Computed values

Al substituting for Ir at the Σ3 (112)[1-10] symmetric tilt grain boundary in CsCl-type IrAl (one antisite atom per 0.88 nm²) was studied in DFT-r2SCAN (remark: not checked against measurements), where its E_seg(free surface) − E_seg(interface) per antisite atom in the Rice-Wang model, with E_seg negative if bound and the most stable site on either fracture surface equals -2.22 eV, its change in work of separation normalized by interface area, antisite atom at its most stable site on either fracture surface equals -0.41 J/m² and its free-surface segregation energy of an antisite atom from a substitutional site in bulk IrAl to its most stable site on either fracture surface (negative if bound) equals -3.35 eV. Al-for-Ru substitution at the Σ5 (210)[001] symmetric tilt grain boundary in RuAl of CsCl type (interface area per antisite atom A = 1.19 nm²) was studied in DFT-r2SCAN (remark: not checked against measurements; the host has moments that may be an artifact), where its E_seg(free surface) − E_seg(interface) per antisite atom in the Rice-Wang model, with E_seg negative if bound and the most stable site on either fracture surface equals -0.65 eV, its change in work of separation normalized by interface area, antisite atom at its most stable site on either fracture surface equals -0.09 J/m² and its free-surface segregation energy of an antisite atom from a substitutional site in bulk RuAl to its most stable site on either fracture surface (negative if bound) equals -2.25 eV.